Simulation summary

According to LAK with a full core hole on r2SCAN geometries, an O atom (of a hydroxyl; neighbours In at 2.20 Å (which has 5 O), Zn at 2.27 Å (4 O), In at 2.49 Å (6 O); H at 0.977 Å; 0.98 Å from the defect) at interstitial H (charge +1; as a hydroxyl; nearest metals Zn at 2.6 Å, In at 2.6 Å, In at 2.6 Å, Zn at 3.0 Å and Ga at 3.0 Å) in a-InGaZnO (In:Ga:Zn = 2:1:1) (1 eV smearing, energy calibration from the experimental ZnO peak position) (remark: such values missed their lab check; a learned potential made the glass) has a photon energy at which the O K-edge absorption cross section first reaches 0.25 Mb of 532.75 eV, an O K-edge XAS centroid (528–548 eV) of 538.74 eV, an O K-edge NEXAFS peak position (1st of 2) of 535.5 eV and an energy of the 2nd of 2 peaks in the O K-edge XANES of 537.9 eV. At the r2SCAN with a full core hole level, an O atom (neighbours Ga at 1.84 Å (which has 4 O), In at 2.09 Å (5 O), Ga at 2.19 Å (5 O)) in In-Ga-O in the amorphous phase (In:Ga at. ratio 1:1) (no defects, quench #8, broadening = 1 eV, energy calibrated to expt. ZnO peak) (remark: such values missed their lab check; a learned potential made the glass) shows a photon energy at which the O K-edge absorption cross section first reaches 0.25 Mb of 531.43 eV, an O K-edge XAS centroid (528–548 eV) of 538.75 eV, an O K-edge NEXAFS peak position (1st of 5) of 533.8 eV, an energy of the 2nd of 5 peaks in the O K-edge XANES of 535.8 eV, an energy of the 3rd of 5 absorption maxima at the oxygen K edge of 538.0 eV and an oxygen K-edge absorption peak energy (4th of 5 peaks) of 540.4 eV. At the r2SCAN with a full core hole level, an O atom (neighbours Zn at 2.04 Å (which has 5 O), Zn at 2.04 Å (5 O), In at 2.11 Å (5 O), In at 2.13 Å (6 O)) in a-InGaZnO (In:Ga:Zn = 2:1:2) (no defects, quench #5, broadening = 1 eV, energy calibrated to expt. ZnO peak) (remark: such values missed their lab check; a learned potential made the glass) shows a photon energy at which the O K-edge absorption cross section first reaches 0.25 Mb of 531.81 eV, an O K-edge XAS centroid (528–548 eV) of 538.41 eV, an O K-edge NEXAFS peak position (1st of 4) of 533.3 eV, an energy of the 2nd of 4 peaks in the O K-edge XANES of 535.7 eV, an energy of the 3rd of 4 absorption maxima at the oxygen K edge of 540.3 eV and an oxygen K-edge absorption peak energy (4th of 4 peaks) of 543.3 eV. At the r2SCAN with half a core hole level, an O atom (neighbours Zn at 1.91 Å (which has 4 O), Zn at 1.94 Å (4 O), Zn at 1.95 Å (4 O), Zn at 2.11 Å (4 O)) in In-Zn-O in the amorphous phase (In:Zn at. ratio 1:5) (no defects, quench #4, broadening = 1 eV, energy calibrated to expt. ZnO peak) (remark: such values missed their lab check; a learned potential made the glass) shows a photon energy at which the O K-edge absorption cross section first reaches 0.25 Mb of 531.96 eV, an O K-edge XAS centroid (528–548 eV) of 538.86 eV and an E_peak of the O K-edge absorption (single peak) of 537.4 eV. At the LAK with a full core hole on r2SCAN geometries level, an O atom (neighbours Ga at 1.75 Å (which has 3 O), Zn at 1.98 Å (5 O), Zn at 2.01 Å (4 O); 3.06 Å from the defect) at an O vacancy (charge +2; the missing O was bonded to 2 Ga and 1 Zn; nearest metals Ga at 2.3 Å, Ga at 2.8 Å, Zn at 3.4 Å and In at 4.0 Å) in amorphous InGaZnO4 of low density (5.24 g/cm³) (1 eV broadening, energy scale calibrated to ZnO's measured peak) (remark: such values missed their lab check; a learned potential made the glass) shows a photon energy at which the O K-edge absorption cross section first reaches 0.25 Mb of 529.96 eV, an O K-edge XAS centroid (528–548 eV) of 538.31 eV, an O K-edge NEXAFS peak position (1st of 3) of 530.5 eV, an energy of the 2nd of 3 peaks in the O K-edge XANES of 534.0 eV and an energy of the 3rd of 3 absorption maxima at the oxygen K edge of 538.9 eV. At the LAK with a full core hole on r2SCAN geometries level, an O atom (neighbours In at 2.08 Å (which has 5 O), In at 2.16 Å (5 O), In at 2.23 Å (5 O), In at 2.24 Å (4 O); 2.61 Å from the defect) at an O vacancy (charge 0; the missing O was bonded to 4 In; nearest metals In at 1.7 Å, In at 2.0 Å, In at 2.3 Å, In at 2.7 Å and In at 3.4 Å) in non-crystalline In2O3 (1 eV smearing, energy calibration from the experimental ZnO peak position) (remark: such values missed their lab check; a learned potential made the glass) shows a photon energy at which the O K-edge absorption cross section first reaches 0.25 Mb of 531.36 eV, an O K-edge XAS centroid (528–548 eV) of 538.50 eV, an O K-edge NEXAFS peak position (1st of 4) of 532.8 eV, an energy of the 2nd of 4 peaks in the O K-edge XANES of 535.8 eV, an energy of the 3rd of 4 absorption maxima at the oxygen K edge of 539.8 eV and an oxygen K-edge absorption peak energy (4th of 4 peaks) of 545.6 eV. According to r2SCAN with half a core hole, an O atom (neighbours In at 2.14 Å (which has 5 O), In at 2.19 Å (6 O), In at 2.28 Å (6 O)) in In-Ga-O in the amorphous phase (In:Ga at. ratio 3:1) (no defects, quench #6, broadening = 1 eV, energy calibrated to expt. ZnO peak) (remark: such values missed their lab check; a learned potential made the glass) has a photon energy at which the O K-edge absorption cross section first reaches 0.25 Mb of 530.91 eV, an O K-edge XAS centroid (528–548 eV) of 537.64 eV, an O K-edge NEXAFS peak position (1st of 2) of 533.6 eV and an energy of the 2nd of 2 peaks in the O K-edge XANES of 537.8 eV. At the LAK with a full core hole on r2SCAN geometries level, an O atom (of a hydroxyl; neighbours In at 2.10 Å (which has 4 O), In at 2.29 Å (6 O), In at 2.38 Å (6 O); H at 1.002 Å; 1.0 Å from the defect) at interstitial H (charge +1; as a hydroxyl; nearest metals In at 2.5 Å, In at 2.7 Å, In at 2.8 Å, In at 2.8 Å and In at 2.9 Å) in In-Zn-O in the amorphous phase (In:Zn at. ratio 5:1) (1 eV smearing, energy calibration from the experimental ZnO peak position) (remark: such values missed their lab check; a learned potential made the glass) shows a photon energy at which the O K-edge absorption cross section first reaches 0.25 Mb of 533.16 eV, an O K-edge XAS centroid (528–548 eV) of 539.20 eV, an O K-edge NEXAFS peak position (1st of 2) of 534.5 eV and an energy of the 2nd of 2 peaks in the O K-edge XANES of 539.0 eV. According to LAK with a full core hole on r2SCAN geometries, an O atom (neighbours Zn at 2.02 Å (which has 4 O), In at 2.12 Å (5 O), Zn at 2.16 Å (5 O), In at 2.19 Å (4 O); 2.85 Å from the defect) at an O vacancy (charge 0; the missing O was bonded to 2 In and 1 Zn; nearest metals Zn at 1.6 Å, In at 1.7 Å, In at 1.8 Å, In at 3.3 Å and Zn at 3.6 Å) in In-Zn-O in the amorphous phase (In:Zn at. ratio 1:2) (1 eV smearing, energy calibration from the experimental ZnO peak position) (remark: such values missed their lab check; a learned potential made the glass) has a photon energy at which the O K-edge absorption cross section first reaches 0.25 Mb of 531.12 eV, an O K-edge XAS centroid (528–548 eV) of 538.36 eV, an O K-edge NEXAFS peak position (1st of 5) of 532.2 eV, an energy of the 2nd of 5 peaks in the O K-edge XANES of 534.2 eV, an energy of the 3rd of 5 absorption maxima at the oxygen K edge of 537.1 eV and an oxygen K-edge absorption peak energy (4th of 5 peaks) of 540.8 eV. At the LAK with a full core hole on r2SCAN geometries level, an O atom (neighbours Ga at 1.81 Å (which has 4 O), Zn at 1.96 Å (4 O), Zn at 2.08 Å (5 O)) in Ga-Zn-O in the amorphous phase (Ga:Zn at. ratio 1:5) (quenched structure 6 without defects, reorganized into a lower-energy form, spectrum broadened by 1 eV, energy scale aligned using the measured ZnO peak) (remark: such values missed their lab check; a learned potential made the glass) shows a photon energy at which the O K-edge absorption cross section first reaches 0.25 Mb of 531.95 eV, an O K-edge XAS centroid (528–548 eV) of 538.35 eV and an E_peak of the O K-edge absorption (single peak) of 534.4 eV. According to r2SCAN with a full core hole, an O atom (of a hydroxyl; neighbours Ga at 1.84 Å (which has 4 O), In at 2.15 Å (6 O); H at 0.987 Å; 0.99 Å from the defect) at interstitial H (charge +1; as a hydroxyl; nearest metals Ga at 2.2 Å, Ga at 2.5 Å, In at 2.6 Å, Ga at 2.8 Å and Ga at 3.0 Å) in In-Ga-O in the amorphous phase (In:Ga at. ratio 1:5) (1 eV smearing, energy calibration from the experimental ZnO peak position) (remark: such values missed their lab check; a learned potential made the glass) has a photon energy at which the O K-edge absorption cross section first reaches 0.25 Mb of 534.02 eV, an O K-edge XAS centroid (528–548 eV) of 539.68 eV, an O K-edge NEXAFS peak position (1st of 3) of 536.0 eV, an energy of the 2nd of 3 peaks in the O K-edge XANES of 537.9 eV and an energy of the 3rd of 3 absorption maxima at the oxygen K edge of 547.1 eV. According to r2SCAN with a full core hole, an O atom (neighbours Ga at 1.83 Å (which has 4 O), Ga at 1.93 Å (5 O), Ga at 1.94 Å (5 O)) in amorphous Ga-Zn oxide (Ga:Zn = 5:1) (defect-free, quenched sample 8, 1 eV broadening, energy scale calibrated to ZnO's measured peak) (remark: such values missed their lab check; a learned potential made the glass) has a photon energy at which the O K-edge absorption cross section first reaches 0.25 Mb of 532.73 eV, an O K-edge XAS centroid (528–548 eV) of 539.25 eV, an O K-edge NEXAFS peak position (1st of 2) of 534.5 eV and an energy of the 2nd of 2 peaks in the O K-edge XANES of 540.9 eV. According to LAK with a full core hole on r2SCAN geometries, an O atom (neighbours Zn at 1.83 Å (which has 4 O), Zn at 1.87 Å (4 O), In at 2.08 Å (5 O)) in a-InGaZnO (In:Ga:Zn = 2:1:3) (no defects, quench #7, broadening = 1 eV, energy calibrated to expt. ZnO peak) (remark: such values missed their lab check; a learned potential made the glass) has a photon energy at which the O K-edge absorption cross section first reaches 0.25 Mb of 531.64 eV, an O K-edge XAS centroid (528–548 eV) of 538.70 eV, an O K-edge NEXAFS peak position (1st of 4) of 533.9 eV, an energy of the 2nd of 4 peaks in the O K-edge XANES of 537.1 eV, an energy of the 3rd of 4 absorption maxima at the oxygen K edge of 540.2 eV and an oxygen K-edge absorption peak energy (4th of 4 peaks) of 544.0 eV. At the r2SCAN with half a core hole level, an O atom (of a hydroxyl; neighbours Ga at 1.88 Å (which has 4 O), In at 2.15 Å (6 O); H at 0.988 Å; 0.99 Å from the defect) at interstitial H (charge +1; as a hydroxyl; nearest metals Ga at 2.4 Å, In at 2.5 Å, Ga at 2.5 Å, Ga at 2.8 Å and Ga at 3.0 Å) in amorphous In-Ga-Zn oxide (In:Ga:Zn = 2:3:1) (1 eV broadening, energy scale calibrated to ZnO's measured peak) (remark: such values missed their lab check; a learned potential made the glass; includes a lasting rearrangement of the glass) shows a photon energy at which the O K-edge absorption cross section first reaches 0.25 Mb of 533.70 eV, an O K-edge XAS centroid (528–548 eV) of 540.21 eV, an O K-edge NEXAFS peak position (1st of 2) of 536.1 eV and an energy of the 2nd of 2 peaks in the O K-edge XANES of 539.5 eV. At the r2SCAN with half a core hole level, an O atom (neighbours Ga at 1.91 Å (which has 5 O), Ga at 1.96 Å (4 O), Ga at 1.97 Å (5 O), Ga at 2.14 Å (4 O)) in amorphous Ga2O3 (defect-free, quenched sample 5, 1 eV broadening, energy scale calibrated to ZnO's measured peak) (remark: such values missed their lab check; a learned potential made the glass) shows a photon energy at which the O K-edge absorption cross section first reaches 0.25 Mb of 533.77 eV, an O K-edge XAS centroid (528–548 eV) of 539.18 eV, an O K-edge NEXAFS peak position (1st of 3) of 536.9 eV, an energy of the 2nd of 3 peaks in the O K-edge XANES of 539.2 eV and an energy of the 3rd of 3 absorption maxima at the oxygen K edge of 544.2 eV. According to r2SCAN with a full core hole, an O atom (neighbours Ga at 2.09 Å (which has 5 O), In at 2.18 Å (5 O), In at 2.18 Å (6 O), Zn at 2.29 Å (4 O), In at 2.29 Å (6 O)) in a-InGaZnO (In:Ga:Zn = 3:1:1) (no defects, quench #7, broadening = 1 eV, energy calibrated to expt. ZnO peak) (remark: such values missed their lab check; a learned potential made the glass) has a photon energy at which the O K-edge absorption cross section first reaches 0.25 Mb of 532.08 eV, an O K-edge XAS centroid (528–548 eV) of 538.53 eV, an O K-edge NEXAFS peak position (1st of 4) of 534.5 eV, an energy of the 2nd of 4 peaks in the O K-edge XANES of 537.8 eV, an energy of the 3rd of 4 absorption maxima at the oxygen K edge of 540.3 eV and an oxygen K-edge absorption peak energy (4th of 4 peaks) of 544.2 eV. At the r2SCAN with half a core hole level, an O atom (neighbours Ga at 1.82 Å (which has 4 O), Zn at 1.87 Å (4 O), Zn at 1.93 Å (4 O)) in amorphous Ga-Zn oxide (Ga:Zn = 2:1) (defect-free, quenched sample 7, 1 eV broadening, energy scale calibrated to ZnO's measured peak) (remark: such values missed their lab check; a learned potential made the glass) shows a photon energy at which the O K-edge absorption cross section first reaches 0.25 Mb of 532.32 eV, an O K-edge XAS centroid (528–548 eV) of 539.21 eV, an O K-edge NEXAFS peak position (1st of 3) of 535.1 eV, an energy of the 2nd of 3 peaks in the O K-edge XANES of 538.6 eV and an energy of the 3rd of 3 absorption maxima at the oxygen K edge of 547.4 eV. According to r2SCAN with half a core hole, the mean spectrum of 8 random O atoms in In-Zn-O in the amorphous phase (In:Zn at. ratio 1:1) (no defects, quench #7, broadening = 1 eV, energy calibrated to expt. ZnO peak) (remark: such values missed their lab check; a learned potential made the glass) has a photon energy at which the O K-edge absorption cross section first reaches 0.25 Mb of 531.26 eV, an O K-edge XAS centroid (528–548 eV) of 538.53 eV, an O K-edge NEXAFS peak position (1st of 2) of 534.1 eV and an energy of the 2nd of 2 peaks in the O K-edge XANES of 538.1 eV. According to LAK with a full core hole on r2SCAN geometries, an O atom (of a hydroxyl; neighbours Zn at 2.04 Å (which has 4 O), Zn at 2.08 Å (4 O), Zn at 2.15 Å (4 O); H at 0.983 Å; 0.98 Å from the defect) at interstitial H (charge +1; as a hydroxyl; nearest metals Zn at 2.4 Å, Zn at 2.5 Å, Zn at 2.5 Å, Ga at 3.0 Å and Zn at 3.0 Å) in Ga-Zn-O in the amorphous phase (Ga:Zn at. ratio 1:1) (1 eV smearing, energy calibration from the experimental ZnO peak position) (remark: such values missed their lab check; a learned potential made the glass) has a photon energy at which the O K-edge absorption cross section first reaches 0.25 Mb of 533.85 eV, an O K-edge XAS centroid (528–548 eV) of 539.02 eV and an E_peak of the O K-edge absorption (single peak) of 537.0 eV. At the LAK with a full core hole on r2SCAN geometries level, an O atom (neighbours In at 2.05 Å (which has 6 O), In at 2.08 Å (6 O), In at 2.15 Å (6 O)) in In-Ga-O in the amorphous phase (In:Ga at. ratio 2:1) (no defects, quench #6, broadening = 1 eV, energy calibrated to expt. ZnO peak) (remark: such values missed their lab check; a learned potential made the glass) shows a photon energy at which the O K-edge absorption cross section first reaches 0.25 Mb of 531.54 eV, an O K-edge XAS centroid (528–548 eV) of 538.18 eV, an O K-edge NEXAFS peak position (1st of 3) of 533.5 eV, an energy of the 2nd of 3 peaks in the O K-edge XANES of 536.4 eV and an energy of the 3rd of 3 absorption maxima at the oxygen K edge of 538.3 eV. At the LAK with a full core hole on r2SCAN geometries level, the O atom (of those within 4 Å) whose 1s level changes most at an O vacancy (charge 0) in amorphous In-Ga-Zn oxide (In:Ga:Zn = 1:2:1) (remark: such values missed their lab check; a learned potential made the glass; some sites include a lasting rearrangement of the glass) shows a ⟨E_onset⟩ of the O K edge (mean of 32 sites, σ_abs = 0.25 Mb, broadening 1 eV, aligned to exp. ZnO peak) of 531.91 eV, a minimum O K-edge absorption onset over 32 sites (cross-section threshold 0.25 Mb, 1 eV broadening, calibrated to the measured ZnO peak) of 530.45 eV, an O K-edge onset (σ = 0.25 Mb, 1 eV broadening, calibrated to expt. ZnO peak, max. of 32 sites) of 533.03 eV, a 1σ spread in the O K-edge onset energy across 32 sites of 0.55 eV, a mean E_onset at the O K edge (7 sites bonded to 2 Ga + 1 Zn, threshold 0.25 Mb, broadening 1 eV, calibrated to expt. ZnO peak) of 532.30 eV and a mean E_onset at the O K edge (3 sites bonded to 2 In + 1 Ga, threshold 0.25 Mb, broadening 1 eV, calibrated to expt. ZnO peak) of 531.23 eV. At the r2SCAN with half a core hole level, an O atom (neighbours Ga at 1.90 Å (which has 4 O), Zn at 1.98 Å (4 O), In at 2.13 Å (5 O); 1.72 Å from the defect) at an O vacancy (charge +2; the missing O was bonded to 3 In and 1 Ga; nearest metals Ga at 2.2 Å, In at 2.3 Å, In at 2.4 Å, In at 2.5 Å and Zn at 3.2 Å) in a-InGaZnO (In:Ga:Zn = 3:1:2) (1 eV smearing, energy calibration from the experimental ZnO peak position) (remark: such values missed their lab check; a learned potential made the glass) shows a photon energy at which the O K-edge absorption cross section first reaches 0.25 Mb of 531.99 eV, an O K-edge XAS centroid (528–548 eV) of 538.32 eV, an O K-edge NEXAFS peak position (1st of 4) of 535.1 eV, an energy of the 2nd of 4 peaks in the O K-edge XANES of 539.8 eV, an energy of the 3rd of 4 absorption maxima at the oxygen K edge of 543.8 eV and an oxygen K-edge absorption peak energy (4th of 4 peaks) of 546.0 eV. According to r2SCAN with half a core hole, an O atom (neighbours Zn at 2.01 Å (which has 4 O), In at 2.09 Å (4 O), In at 2.24 Å (5 O), In at 2.28 Å (6 O); 2.61 Å from the defect) at an O vacancy (charge 0; the missing O was bonded to 3 In and 1 Zn; nearest metals Zn at 1.6 Å, In at 2.1 Å, In at 2.3 Å, In at 2.8 Å and In at 2.9 Å) in amorphous In-Ga-Zn oxide (In:Ga:Zn = 5:1:6) (1 eV broadening, energy scale calibrated to ZnO's measured peak) (remark: such values missed their lab check; a learned potential made the glass) has a photon energy at which the O K-edge absorption cross section first reaches 0.25 Mb of 531.07 eV, an O K-edge XAS centroid (528–548 eV) of 538.24 eV, an O K-edge NEXAFS peak position (1st of 4) of 533.7 eV, an energy of the 2nd of 4 peaks in the O K-edge XANES of 540.8 eV, an energy of the 3rd of 4 absorption maxima at the oxygen K edge of 543.1 eV and an oxygen K-edge absorption peak energy (4th of 4 peaks) of 546.0 eV. At the r2SCAN with half a core hole level, an O atom (neighbours Ga at 1.84 Å (which has 4 O), Zn at 1.93 Å (4 O), In at 2.21 Å (6 O); 3.0 Å from the defect) at an O vacancy (charge +2; the missing O was bonded to 1 Ga and 3 Zn; nearest metals Zn at 2.0 Å, Zn at 2.0 Å, Ga at 2.2 Å, Zn at 2.8 Å and Ga at 3.0 Å) in amorphous In-Ga-Zn oxide (In:Ga:Zn = 1:3:6) (1 eV broadening, energy scale calibrated to ZnO's measured peak) (remark: such values missed their lab check; a learned potential made the glass; includes a lasting rearrangement of the glass) shows a photon energy at which the O K-edge absorption cross section first reaches 0.25 Mb of 531.48 eV, an O K-edge XAS centroid (528–548 eV) of 538.79 eV, an O K-edge NEXAFS peak position (1st of 3) of 534.1 eV, an energy of the 2nd of 3 peaks in the O K-edge XANES of 537.3 eV and an energy of the 3rd of 3 absorption maxima at the oxygen K edge of 544.6 eV.